1. LaCu2Sn2 (P4/nmm), (112) surface: DFT (r2SCAN) (remark: on (112), next to Cu and La) barrier to splitting adsorbed CO2 in r2SCAN 0.90 eV, transition-state energy for splitting CO2 in r2SCAN -0.18 eV
2. BiInTe (Pnma): a fit to the RPA's screening (on r2SCAN's bands) inverse range of the screening 1.13 Å⁻¹
3. SmGeO (R3̄m): DFT (r2SCAN) volume 19 Å³/atom
4. silver bismuth sulfide (Pnma), neutral S-site vacancy: r2SCAN+rVV10 change of the net moment by a vacancy 0.00 μB
5. farringtonite (magnesium phosphate), (110) surface: DFT (r2SCAN) surface energy 0.8 J/m2
6. Co₁₃Ni₂(001) slab (P1̄): DFT (r2SCAN) adsorption energy of O by r2SCAN -0.385 eV
7. Cu₃BSe₄(112) slab (I4̄2m): DFT (r2SCAN) surface energy 0.5 J/m2
8. SrAu₅In (I4̄m2): DFT (r2SCAN) magnetic moment 0.0 μB/atom
9. Mg₂Cd₂TeSe₃ (C2): DD-r2SCANH with spin-orbit coupling calculated band gap 2.8 eV
10. Mg₁₆Hf₇TaO₃₂(101̄) slab (C2/m): DFT (r2SCAN) surface energy 1.1 J/m2
11. Ti₂V₂Ru (I4/mmm): DFT (r2SCAN) largest atomic moment 1.52 μB, magnetisation 0.00 T, size of the spin polarisation at Fermi level 0.00 %, lead of parallel spins over the best other order -59 meV per magnetic atom
12. SrNi₂(AsO₄)₂ (I4₁cd): r2SCAN+U formation energy -1.8 eV/atom
13. melilite-type Ba₂MnGe₂O₇: DFT (r2SCAN) magnetic moment 0.0 μB/atom
14. diniobium carbide (P3̄m1), isolated Yb solute atom: DFT (r2SCAN) heat of solution of Yb on Nb's site 1.58 eV, heat of solution of Yb on Nb's site at saturation 1.58 eV, change of volume by one atom of Yb on Nb's site 5.3 Å³
15. Ag₂MgSiO₄ (Pc): hybrid DFT (HSE06) formation energy -1.8 eV/atom
16. Na₂Cu₅Si₄O₁₄ (P1̄): DFT (r2SCAN) (remark: with most of the surface rearranged) elongation of the equilibrium shape 1.1, flatness of the equilibrium shape 1.32, share of the equilibrium shape on its main form of face 32 %, mean surface energy of the equilibrium shape 0.81 J/m², formation energy of a 5 nm particle -1.901 eV per atom, sphericity of the equilibrium shape 0.86